Simulation summary

zinc-blende BP (110) surface (#216), 16.0 Å film | AM05 (remark: doubtful: it includes the strain energy of another functional's geometry) | surface energy: 2.2 J m⁻²
C54 TiSi2 (Fddd), (100) surface, 4.8 Å film | optB88-vdW (remark: doubtful: it includes the strain energy of another functional's geometry) | surface energy: 2.0 J m⁻²
cubic ZrPtSi (110) surface (#216), 10.7 Å film | PBEsol | surface energy: 2.2 J m⁻²
orthorhombic Ti₂PtPdSi₂ (100) surface (#31), 5.7 Å film | PET-OMat-S (machine-learned potential) | surface energy: 2.1 J m⁻²
monoclinic LaYO₃ (010) surface (#11), 3.8 Å film | WC (remark: doubtful: it includes the strain energy of another functional's geometry) | surface energy: 1.1 J m⁻²
D022-TiGa3 (I4/mmm), (100) surface, 7.5 Å film | PET-OMat-S (machine-learned potential) | surface energy: 1.3 J m⁻²
CdZn4S5 (R3m), (11-20) surface, 7.7 Å film | MACE-MPA-0 (machine-learned potential) | surface energy: 0.3 J m⁻²
monoclinic NaSbO₂ (001) surface (#15), 6.6 Å film | TPSS (remark: doubtful: it includes the strain energy of another functional's geometry) | surface energy: 0.4 J m⁻²
rhombohedral Bi (112̄0) surface, 9.0 Å film | PET-OMat-S (machine-learned potential) | surface energy: 0.3 J m⁻² [observed: Bi (phase not stated): mean surface energy 0.55 J/m² (523 K, approximate value)]
stishovite (SiO₂) (#136), (110) facet, 12.0 Å film | rigid-ion Morse (force field) | surface energy: 1.8 J m⁻² [observed: SiO2 (amorphous): mean surface energy 0.259 J/m² (296 K, heat of solution)]
tetragonal BaNiS₂ (100) surface (#129), 10.8 Å film | PBEsol | surface energy: 0.7 J m⁻²
cubic K (111) surface (#229), 16.6 Å film | PBE | surface energy: 0.1 J m⁻² [observed: K (bcc, Im-3m): mean surface energy 0.149 J/m²]
zinc-blende CdSe (110) surface (#216), 8.6 Å film | bond-order (force field) | surface energy: 0.7 J m⁻²
β-TeO₃ (112̄0) surface, 5.1 Å film | PBE | surface energy: 1.0 J m⁻²
fluorite-type NiSi₂ (110) surface, 5.7 Å film | PBE (remark: doubtful: it includes the strain energy of another functional's geometry) | surface energy: 1.3 J m⁻²
tetragonal Cu₂TlSe₂ (100) surface (#139), 5.7 Å film | PET-MAD-S 1.6 (machine-learned potential) | surface energy: 0.4 J m⁻²